Simulation summary

Formula, System, Theory, Remark, Log10 of the forward rate constant in s⁻¹ (200 °C), Log10 of the forward rate constant in s⁻¹ (300 °C), Log10 of the forward rate constant in s⁻¹ (400 °C), "Log10 of the backward rate constant in s⁻¹ (300 °C, per site at unit coverages)"
the reaction CH2CHCH2* → CH2CCH2* + H* on Mo(321), -, harmonic transition-state theory on rev-vdW-DF2, this method missed its lab check on barriers, 5.3, 6.6, 7.5, 4.1
the reaction Ru(CH3NC(CH3)NCH2)(Me-amd)(CO)2* → Ru(Me-amd)(CO)2* + CH3NC(CH3)NCH2* on Ru(10-15), "Me-amd: N,N'-dimethylacetamidinate", harmonic transition-state theory on r²SCAN+rVV10//rev-vdW-DF2, the same calculation in rev-vdW-DF2 missed its lab check on barriers; further bonds break past the saddle, 8.1, 8.9, 9.4, -6.1